r²SCAN+U run on CuFeF6 (P21/c) finished: maximum local magnetic moment = 4.05 Bohr magnetons, saturation magnetization = 0.00 T, energetic preference for ferromagnetism over the lowest-lying alternative ordering = -104 meV per magnetic atom